Computed values

[B3LYP-D4/C-PCM] second transition state in the aqueous cleavage of the Si-H bond of SiH-H on an edge of a ten-atom cage cut from silicon and capped with H, as on a (100) face (a cluster model of silicon) by HF, 3 further explicit waters, etchant at 1 mol/L, associative path; at this point: Si-H breaks and H transfer: d(Si–H) for the bond to the leaving group = 1.758 Å, magnitude of the imaginary vibrational frequency = 864 1/cm
[PBE0-D3(BJ)] gaseous AlH: total dipole moment = 0.12 D, orbital energy of the HOMO = -5.83 eV, theoretical HOMO-LUMO separation = 4.01 eV, zero-point energy (ZPE) = 9.8 kJ mol⁻¹, standard-state entropy at 298 K = 188 J/(mol K), wavenumber of the strongest IR-active mode in the harmonic approximation = 1635 1/cm
[r2SCAN + Landauer transport] F at the asymmetric 52.2° grain boundary (3 -4 0)/(2 -11 10) (Σ75) in fcc Cu, minimum-energy arrangement found, solute density 2.09 atoms nm⁻² (remark: this method missed its lab check on pure metals' clean boundaries; includes any change in the boundary's own structure): solute-induced increase in specific grain boundary resistance = 0.14 fΩ m²
[r2SCAN+rVV10] one W atom on free-standing monolayer 1H-WSe2 with O in place of one Se of the upper face (remark: not checked against measurements; the top is a crossing of two electronic states; assumes that the spin changes freely; a lower state that displaces an atom of the sheet isn't counted): penetration barrier through the sheet from the most stable site = 2.47 eV
[DFT-r2SCAN] W atom inserted into amorphous WSi₂, inserted into the largest voids, then relaxed, average over sites (remark: a learned potential made the glass): Bader charge of W at the saddle point of the lowest-barrier hop = 0.20 e, atomic volume of W from Bader analysis, saddle point of the easiest hop = 16.1 Å3, μ(W) at the saddle point, lowest-barrier hop = 0.0 μB, nearest-neighbor distance of W at the saddle point of the lowest-barrier hop = 2.39 Å
[r2SCAN+rVV10] H-covered silicon (001) surface with 2×1 periodicity, apart from the reaction site, containing one subsurface P atom just under the reaction site, reaction Cl* + H* → HCl(g) (recombinative desorption) at neighbouring atoms of two dimers in one row (Si-Cl and Si-H), 2.36 nm² supercell: d(Cl–H) at the TS (bond formed) = 1.43 Å, TS bond length of the Si–H bond that is cleaved = 1.98 Å, TS bond length of the Si–Cl bond that is cleaved = 3.32 Å, lower limit of the transition-state imaginary frequency = 30 1/cm
[LC-ωPBE-D3(BJ)/SMD//B3LYP-D4 with no outer waters and a literature proton hydration energy] aqueous acid–base equilibrium [Ge(C₆H₆O₇)(OH)₂(H₂O)] ⇌ H⁺ + [Ge(C₆H₅O₇)(OH)₂(H₂O)]⁻, ligand, in any protonation state: citrate (remark: the same calculation in ωB97M-V/SMD missed its lab check; the method's mean absolute error on like measurements is 4.1 log units): acid dissociation constant (pKa) at 25 °C = -1.3
[CCSD(T)//ωB97X-D3(BJ)] SnCl₃ + F⁺ + 2e⁻ channel in the electron ionization of gas-phase SnFCl₃ (remark: not checked against measurements): Eth (thermochemical, 0 K) = 22.03 eV
[DFT-PBEsol] polar orthorhombic (Pca21) Hf0.5Zr0.5O2 with Be on 3.12% of the cation sites and compensating vacancies on 1.56% of the O sites, stress-free, one quasi-random Zr16Hf15BeO63 cell: one third of the trace of the static dielectric tensor at fixed strain = 23.9, κ along the long axis a (static, fixed strain) = 20.7, εb at fixed strain (static) = 26.0, κ along the polar axis c (static, fixed strain) = 25.0
[DFT-HSE06] orthorhombic antimony(III) selenide, H_Se, substitutional on Wyckoff letter c (multiplicity 4), antimony coordination number 3, mean neighbour distance 2.87 Å (remark: this method missed its lab check): (+1/−1) level relative to the valence band maximum = 1.09 eV, (+1/−1) level's depth below the conduction band minimum = 0.37 eV
[r2SCAN+rVV10//rev-vdW-DF2] H* on Rh(111) with 6.0 pre-adsorbed N* per nm², supercell area of 1.01 nm² (remark: the same calculation in rev-vdW-DF2 missed its lab check on clean surfaces; the layer rearranges into a lower form than its reference; the slab's lower magnetic state isn't used): E_form (ref. H₂(g)) = -0.42 eV, change in adsorption energy relative to the clean surface (positive = weaker binding) = 0.22 eV
[r2SCAN+SOC] alpha-Rh₂As, r2SCAN-optimized geometry: average Fermi velocity = 8.31 ×10⁵ m/s
[HSE06 ΔSCF on r2SCAN+rVV10 geometries] amorphous Al₂O₃ with 7.2 OH groups/nm², Si atom (bonded to 2 H and 2 N) of intact adsorbed SiH2(NMe2)2, surface coverage 0.90 nm⁻² (remark: not checked against measurements; one small patch, and a learned potential made the glass; the surface is metastable, as it has a lower form): core-level Si 2p3/2 binding-energy shift (relative to Si bonded to 2 H and 2 N in gaseous SiH2(NMe2)2) = 0.47 eV
[r2SCAN+rVV10] wurtzite-structure Zn₀.₆₇Mg₀.₃₃O with 12.5% cation-site occupancy by lanthanum and 6.25% charge-compensating metal-site vacancies, cell and ions relaxed to zero stress, one Zn₂₃Mg₁₆La₆O₄₈ SQS cell, single ferroelectric domain (remark: not checked against measurements): elastic stiffness constant C11 = 149 GPa, elastic stiffness constant C12 = 88 GPa, elastic stiffness constant C13 = 79 GPa, elastic stiffness constant C33 = 155 GPa, elastic stiffness constant C44 = 33 GPa
[r2SCAN+rVV10] amorphous Si₃N₄ surface with 4.3 NH₂ nm⁻² and 4.3 NH nm⁻², reaction N-H* + RuO4 → N-RuO3(OH)*, surface cell area 1.16 nm² (remark: one patch of a glass that a learned potential made; the slab has a lower form): transition-state Bader charge of the reacting H atom = 0.56 e, transition-state Bader charge of the reacting Ru atom = 2.17 e, transition-state Bader charge of the reacting O atom = -0.91 e
[r2SCAN on r2SCAN+rVV10 geometries] pristine (-111) facet of m-HfO₂, N atom (in C3H10NSi; bonded to H and Si, and to Hf of the surface) of reacted SiMe3(NHSiMe3) (split into C3H9Si (on O) and C3H10NSi (on Hf)), surface coverage 0.76 nm⁻² (remark: other products may be lower): atoms-in-molecules (AIM) charge on N in the ground state = -1.76 e, q_Bader(N) with the core hole (hole charge included) = -1.46 e, increase in the adsorbate's Bader electron population with the core hole (an overestimate of the charge transfer) = 0.28
[rev-vdW-DF2] SiCl₂(CH₃)₂(ads) → SiCl(CH₃)₂(ads) + Cl(ads) on the Ni(111) surface (remark: this method missed its lab check; further bonds break past the saddle): activation barrier relative to the adsorbed reactant = 0.48 eV, ETS relative to the gas-phase reactant = -0.06 eV
[RPBE//rev-vdW-DF2] Ni–CH₂CHCH bond cleavage in adsorbed Ni(CH₂CHCH), giving Ni* + CH₂CHCH*, on Ni/Si-terminated NiSi(111) (remark: the saddle has no imaginary mode on a rigid slab): activation barrier relative to the adsorbed reactant = 0.74 eV
[harmonic transition-state theory on rev-vdW-DF2] reaction WH2Cp2* → WHCp2* + H* on W(110) (remark: this method missed its lab check on barriers; the barrier may be far too high, as the path may not begin at the reactant's lowest pose; it probably has a faster way to split): 200 °C forward rate constant, log10(k/s⁻¹) = 8.9, 300 °C forward rate constant, log10(k/s⁻¹) = 9.7, 400 °C forward rate constant, log10(k/s⁻¹) = 10.3, log10(k_rev/s⁻¹) at 300 °C, per site at unit coverages = 7.6, log10 γ at 300 °C, γ = reaction probability per gas-surface collision = 0.0
[DFT-r2SCAN] reduced-density amorphous InGaZnO₄ (ρ = 5.53 g cm⁻³), O atom (bonded to 2 In and 1 Ga; 3.81 Å from the defect) at an O vacancy (charge 0; the missing O was bonded to 2 In and 1 Ga; nearest metals Ga at 1.8 Å, In at 1.8 Å, In at 2.7 Å, Ga at 2.9 Å and Zn at 3.3 Å) (remark: not checked against measurements; a learned potential made the glass; with the core hole its sign may differ): initial-state O 1s core-level binding energy shift relative to the O average in the defect-free film = -0.61 eV, initial-state O 1s core-level shift (CLS) from the same atom's binding energy in the pristine structure = -0.10 eV
[r2SCAN+rVV10] bare Ru(0001), reaction [C3H8N]* + HfCl4 → Cl* + [C3H8N]HfCl3* at a full inhibitor layer of trimethylamine (bound by NMe3 → C3H8N* + ½ H2; 3.2 per nm²), 1.57 nm² cell: reacting Hf···N separation at the transition state = 2.26 Å, reacting Hf···Cl separation at the transition state = 3.05 Å, reacting Cl···Ru separation at the transition state = 3.11 Å
[ωB97M-V//ωB97X-D3(BJ)] gas-phase dissociation SiCl(OEt)⁻ → SiCl⁻ + OEt (remark: not checked against measurements; a structure keeps a stray imaginary mode): E_diss at 0 K = 4.03 eV
[r2SCAN ΔSCF on r2SCAN+rVV10 geometries] clean C54-TiSi₂(001), surface Ti atom (bonded to 8 Si, and to Cl of the adsorbate; level with the adsorbate-free surface's top heavy atom; one of 3 alike) beside reacted SiCl4 (split into Cl3Si (on Si and Ti) and Cl (on Ti)), surface coverage 0.64 nm⁻² (remark: its lab check passed, but had no case like this; the thin slab distorts; the surface is metastable, as it has a lower form; its calibration, in a metal, may not carry over; other products may be lower): Ti 2p3/2 core-electron binding energy (CEBE) from EF on a scale anchored to one measured line = 453.87 eV
[r2SCAN+rVV10] F-adsorbed NiAl(110) (θ = 4.3 F/nm², initially adsorbate-free surface), 0.92 nm² supercell (remark: a rebuilt layer, which a real surface needn't reach; from a provisional projection): ICOHP before modification, averaged over the intact back bonds between Ni and lifted surface Al bound to 3 added F = -1.62 eV, bond-averaged ICOHP after modification between a lifted surface Al bound to 3 added F and the Ni neighbours to which it is still back-bonded = -1.91 eV